Computed values

m-hafnium(IV) oxide, Tc at the Hf position, net spin 2 μB at charge -1 and 1 μB at charge -2 by HISS (remark: such values missed their lab check) => energy released on relaxing charge state -1 from the equilibrium geometry of charge state -2 to its own 0.96 eV, Huang–Rhys factor in charge state -1, starting from the geometry of charge state -2 18, accepting-mode phonon energy ħΩ for charge state -1, along the -1/-2 configuration coordinate 48 meV, energy released on relaxing charge state -2 from the equilibrium geometry of charge state -1 to its own 0.91 eV, Huang–Rhys factor in charge state -2, starting from the geometry of charge state -1 17, accepting-mode phonon energy ħΩ for charge state -2, along the -1/-2 configuration coordinate 45 meV
diamond cubic Si (Fd-3m), N on Si's site next to a vacancy of Si, net spin 1 μB at charge 0 and 0 μB at charge -1 by HISS (remark: the spin is unsure; such values missed their lab check) => energy released on relaxing charge state 0 from the equilibrium geometry of charge state -1 to its own 0.40 eV, Huang–Rhys factor in charge state 0, starting from the geometry of charge state -1 22, accepting-mode phonon energy ħΩ for charge state 0, along the 0/-1 configuration coordinate 18 meV, energy released on relaxing charge state -1 from the equilibrium geometry of charge state 0 to its own 0.24 eV, Huang–Rhys factor in charge state -1, starting from the geometry of charge state 0 17, accepting-mode phonon energy ħΩ for charge state -1, along the 0/-1 configuration coordinate 15 meV
β-Ga2O3 (C2/m), Hg on Ga's site, on the Ga site with 6 O neighbours at a mean 2.00 Å, net spin 2 μB at charge +1 and 1 μB at charge 0 by r2SCAN (remark: from an extrapolated curve; such values missed their lab check) => energy released on relaxing charge state +1 from the equilibrium geometry of charge state 0 to its own 0.66 eV, Huang–Rhys factor in charge state +1, starting from the geometry of charge state 0 16
alpha-quartz SiO2 (P3_221), F_O, net spin moment: 1 μB for charge 0, 0 μB for charge -1, metastable defect configuration for charge 0 by DD-r2SCAN (remark: one charge is never the lowest (negative U); it has rearranged away from the named sites; such values missed their lab check) => energy released on relaxing charge state 0 from the equilibrium geometry of charge state -1 to its own 3.15 eV, energy released on relaxing charge state -1 from the equilibrium geometry of charge state 0 to its own 3.18 eV